## trigonal FeLi₂P₂Se₆ (P312), on the lattice of Li2FeP2S6
r²SCAN+rVV10 results
remark: doubtful
calculated lowest direct band-gap energy E_dir: 1.131 eV